DFT results

| Crystal | Space group | Functional | Bulk modulus B [GPa] |
|---|---|---|---|
| Ag$_2$HgSI$_2$ | #36 | r²SCAN | 26 |
| ordered Sr$_{1.5}$Ca$_{0.5}$Zn | #123 | GGA-PBEsol | 22 |
| Sr2PtZn | Amm2 | GGA-PBEsol | 38 |
| cubic SrSnO3 | Pm-3m | GGA-PBEsol | 158 |
| Sc$_6$As$_5$Se | #12 | MACE-MPA-0 (machine-learned potential) | 80 |
| YSc$_2$InN$_4$ (yttrium scandium indium nitride) | #10 | PET-OMat-S+D3(BJ) (machine-learned potential) | 184 |
| HfNb2WN4 | P-6m2 | GGA-PBEsol | 334 |
| MgPtPdGe (magnesium platinum palladium germanide) | #216 | GGA-PBEsol | 145 |
| Cd3HgSeS3 | Amm2 | Stillinger-Weber (force field) | 60 |
| tetragonal SiS2 | I-42d | WC | 28 |
| Nb$_3$Te (niobium telluride) | #223 | GGA-PBEsol | 183 |
| Au$_7$Sb$_3$ (gold antimonide) | #12 | GGA-PBEsol | 122 |
| intermetallic HfPt$_2$Cu | #139 | GGA-PBEsol | 223 |
| intermetallic Ti$_2$CrIr | #123 | MACE-MPA-0 (machine-learned potential) | 207 |
| La$_3$BiO$_3$ (lanthanum bismuth oxide) | #12 | MACE-MPA-0+D3(BJ) (machine-learned potential) | 81 |
| intermetallic Ti$_2$Co$_2$Pd | #127 | EAM (force field) | 134 |
| Ta2WMn | Pmma | MACE-MPA-0 (machine-learned potential) | 291 |
| intermetallic TaTi$_3$Cu$_3$ | #183 | GGA-PBEsol | 155 |
| Cr$_2$Co$_5$NiS$_8$ (chromium cobalt nickel sulfide) | #119 | PET-OMat-S (machine-learned potential) | 55 |
| intermetallic Pd$_3$PtSn$_8$ | #221 | r²SCAN | 92 |
| BaBi$_2$O$_6$ (barium bismuth oxide) | #162 | GGA-PBEsol | 75 |
| intermetallic Sc$_2$PtSn | #123 | PET-OMAD-S (machine-learned potential) | 90 |
| Sc$_2$GaF$_9$ (scandium gallium fluoride) | #164 | PET-MAD-S 1.6 (machine-learned potential) | 102 |
| intermetallic AgRh$_3$Ni$_5$ | #42 | PET-OMat-S (machine-learned potential) | 178 |
| AgZnGaSe3 | P1 | r²SCAN | 60 |
| Li$_6$Ce$_2$BiAs$_3$ (lithium cerium bismuth arsenide) | #8 | PET-OMat-S (machine-learned potential) | 44 |
| K$_6$O$_2$Se | #162 | MACE-MPA-0 (machine-learned potential) | 14 |
| CoPdNi | C2/m | GGA-PBEsol | 217 |
| Ca$_2$PbI$_6$ (calcium lead iodide) | #162 | MACE-MPA-0+D3(BJ) (machine-learned potential) | 12 |
| BaPdAg2 | R-3m | PET-MAD-S 1.6 (machine-learned potential) | 50 |
| Ag$_2$CdSiS$_4$ | #31 | GGA-PBEsol | 66 |
| MoNiB$_2$ (molybdenum nickel boride) | #62 | GGA-PBEsol | 283 |